r²SCAN+rVV10 predicts that Ti2InN(0001) [P6_3/mmc] deposited on ZrMo2(111) [Fd-3m] has a work of separation of 5.69 J/m2, a shortest distance across the interface of 2.77 angstrom and a Φ(Ti2InN) − Φ(ZrMo2) of 0.16 eV.
r²SCAN+rVV10 predicts that RbF(100) [Fm-3m] deposited on InGaN2(100) [Pmc2_1] [wurtzite (11-20)] has a work of separation of 0.98 J/m2, a shortest distance across the interface of 2.37 angstrom and an interface dipole potential of -2.88 eV.
r²SCAN with HSE06 band edges predicts that Pt3In/InAlAs2(001) (remark: this method failed its lab check) has an electron Schottky barrier of 0.69 eV and a hole Schottky barrier of 0.67 eV.
HSE06 + SOC gives the AlAs1−xPx (x = 0.5625)/AlxGa1−xAs (x = 0.9375) heterojunction on GaAs(110) a conduction band offset E_c(Al0.9375Ga0.0625As) − E_c(AlAs0.4375P0.5625) of 0.209 eV, a valence band offset E_v(AlAs0.4375P0.5625) − E_v(Al0.9375Ga0.0625As) of -0.234 eV, a calculated bandgap of AlAs0.4375P0.5625 of 1.989 eV and a calculated bandgap of Al0.9375Ga0.0625As of 1.964 eV.
r²SCAN+rVV10 with HSE06 band edges gives the Bi2TeO6(010) [Cmce]/Y3TaO7(010) [C222_1] heterojunction a valence band offset E_v(Bi2TeO6) − E_v(Y3TaO7) of 0.11 eV and a conduction band offset E_c(Bi2TeO6) − E_c(Y3TaO7) of -1.99 eV.
r2SCAN gives RhSi/InGaP2(001) an interface energy per unit area of 1.17 J/m2.
HSE06 predicts that La dopant on the interfacial Co site of the CoSi2(001)/Si(001) contact, sevenfold interface structure (at a coverage of 1.69 × 10¹⁴ atoms cm⁻²) (remark: another sort of site lies lower; the contact is strongly strained; an idealized interface; the same calculation in r2SCAN failed its lab check) has a substitutional site energy on the Co site at the interface, relative to the main interface site of 0.00 eV, an energy of an interstitial at the interface relative to the main interface site of -0.01 eV and an energy difference ΔE (Co site in the bulk-like region of CoSi2 minus main interfacial site) of 5.52 eV.
r²SCAN with HSE06 band edges predicts that PtCoO2/c-BN(110) (remark: this method failed its lab check) has an electron Schottky barrier of 4.58 eV and a hole Schottky barrier of 1.20 eV.
HSE06 predicts that the AlP(110) [F-43m]/ZnS(110) [F-43m] heterojunction (remark: this method missed its lab check) has a conduction band offset E_c(AlP) − E_c(ZnS) of -0.35 eV.
r²SCAN+rVV10 with HSE06 band edges predicts that the ZnSnAs2(110) [I-42d]/InGaAs2(100) [P-4m2] [zincblende (110)] heterojunction (remark: not checked against measurements) has a valence band offset E_v(ZnSnAs2) − E_v(InGaAs2) of -0.01 eV and a conduction band offset E_c(ZnSnAs2) − E_c(InGaAs2) of 0.07 eV.
r²SCAN+rVV10 predicts that P21/m HfSe3(001) on F-43m AlP(110) has a work of separation of 0.36 J/m2, a shortest distance across the interface of 2.92 angstrom and an interface dipole potential of -1.03 eV.
r²SCAN+rVV10 with HSE06 band edges gives the ZnTe(110) [F-43m]/CdS(110) [F-43m] heterojunction a valence band offset E_v(ZnTe) − E_v(CdS) of 1.29 eV.